First-principles data

Calculations on the removal of one surface atom as Ge(g) on O/H-Ge(111) (one H atop every surface Ge, 7.2 O per nm²) (1.25 nm² supercell) with HSE06//r²SCAN+rVV10 (remark: not checked against measurements; an upper bound) yield a lowest-energy removal cost among the sites examined, any ligands taken off the surface of 5.71 eV.

Calculations on the removal of one surface atom as NbS(g) on niobium (110) surface, bare before adsorption, with 19.6 × 10¹⁴ S atoms/cm² adsorbed (0.92 nm² supercell) with rev-vdW-DF2//r²SCAN+rVV10 (remark: not checked against measurements; a rebuilt layer, which a real surface needn't reach; an upper bound) yield a lowest-energy removal cost among the sites examined, any ligands taken off the surface of 4.42 eV.

Calculations on the removal of one surface atom as SiI3(g) on I/Si(111), coverage 11.7 I nm⁻², adsorbed on the clean 2×2 adatom/rest-atom reconstruction (1.53 nm² supercell) with HSE06//r²SCAN+rVV10 (remark: not checked against measurements; a rebuilt layer, which a real surface needn't reach; an upper bound) yield a lowest-energy removal cost among the sites examined, any ligands taken off the surface of 0.21 eV.

With RPBE//r²SCAN+rVV10, we obtain for the removal of one surface atom as Au(g) on gold (100) surface, bare before adsorption, with 0.7 × 10¹⁴ I atoms/cm² adsorbed (1.34 nm² supercell) (remark: not checked against measurements; an upper bound) a lowest-energy removal cost among the sites examined, any ligands taken off the surface of 2.69 eV.

Calculations on the removal of one surface atom as CBr4(g) on 4H-SiC(0001) surface with every top-layer Si capped by one H, after 12.2 H per nm² are exchanged for Br (0.98 nm² supercell) with rev-vdW-DF2//r²SCAN+rVV10 (remark: not checked against measurements; a rebuilt layer, which a real surface needn't reach; an upper bound; on the hexagonally stacked one of this polytype's two terraces) yield a lowest-energy removal cost among the sites examined, any ligands taken off the surface of 4.16 eV.

Calculations on the removal of one surface atom as GaF2(g) on initially bare GaAs(110), after adsorbing 8.9 F per nm² (1.35 nm² cell) with rev-vdW-DF2//r²SCAN+rVV10 (remark: not checked against measurements; a rebuilt layer, which a real surface needn't reach; an upper bound) yield a lowest-energy removal cost among the sites examined, any ligands taken off the surface of 3.34 eV.